{"compound": "Al1 N1", "system": "Ag_Al center, charge +1, spin 3/2, about C3v symmetry, nucleus: Al with 4 N at 1.88 to 1.89 Å, 3.14 Å from the atom with the most spin, mean of 3 alike", "method": "HSE06", "remark": "the isotropic part lacks core polarization", "principal ²⁷Al hyperfine coupling of smallest magnitude [MHz]": -3.72, "principal ²⁷Al hyperfine coupling of second-largest magnitude [MHz]": -4.68, "largest-magnitude principal value of the ²⁷Al hyperfine tensor [MHz]": -5.05}
{"compound": "corundum (Al2O3)", "system": "Rh_Al center, charge -3, spin 1/2, about C1 symmetry, nucleus: Al with 3 O at 1.78 Å, 2.29 Å from the atom with the most spin", "method": "HSE06", "remark": "this charge is never the stable one; the isotropic part lacks core polarization", "principal ²⁷Al hyperfine coupling of smallest magnitude [MHz]": -54.3, "principal ²⁷Al hyperfine coupling of second-largest magnitude [MHz]": -54.7, "largest-magnitude principal value of the ²⁷Al hyperfine tensor [MHz]": -59.1}